Calculated properties

Q: What does HSE06 give for tetragonal InCd₂KSe₄ (I4̄2m) (remark: doubtful: it relaxed to a cell whose proportions differ from the given one's by over 8%)?
A: The calculated smallest direct gap is 1.663 eV.

Q: What does SCAN give for orthorhombic Al₂Rb₂SiGe (Amm2)?
A: The calculated band gap is 0.48 eV.